Crystal; Symmetry; measured; Functional; Result
Cs2BeMn2Te4; P4_2/nnm, no. 134; -; r2SCAN+rVV10; "crystal density 4.87 g/cc; energy relative to competing phases 34 meV atom⁻¹; cohesive energy E_c 3.35 eV/atom"
Lu3RhAl5; P-62m, no. 189; -; r2SCAN; "crystal density 7.29 g/cc; cohesive energy E_c 4.75 eV/atom; DOS(E_F) 0.312 per eV per atom"
Mn2GeO4; Fd-3m; Mn2GeO4 (high-pressure form, orthorhombic, Pbam): density 5.69 g/cm³ (X-ray density, X-ray diffraction); r2SCAN; "crystal density 5.28 g/cc; cohesive energy E_c 5.00 eV/atom"
PBrCl4; P-43m, no. 215; -; rev-vdW-DF2; "crystal density 2.18 g/cc; energy relative to competing phases 23 meV atom⁻¹"
Cr2UO6; P-31m, no. 162; Cr2UO6 (phase not stated): density 7.31 g/cm³ (calculated from X-ray cell, powder X-ray diffraction); r2SCAN; "crystal density 7.29 g/cc; energy relative to competing phases -24 meV atom⁻¹; cohesive energy E_c 6.09 eV/atom"
ThBi2; I4/mmm, no. 139; -; r2SCAN+rVV10; "crystal density 11.34 g/cc; energy relative to competing phases 28 meV atom⁻¹; cohesive energy E_c 4.51 eV/atom; DOS(E_F) 0.33 per eV per atom"
CsB3O5; Fdd2, no. 43; CsB3O5 (P212121): density 3.357 g/cm³ (single crystal, calculated from X-ray cell); r2SCAN; "crystal density 3.12 g/cc; energy relative to competing phases 34 meV atom⁻¹; cohesive energy E_c 6.28 eV/atom"
BiHgS2Cl; C2/m, no. 12; -; vdW-DF3-opt2; "crystal density 6.33 g/cc; energy relative to competing phases 53 meV atom⁻¹"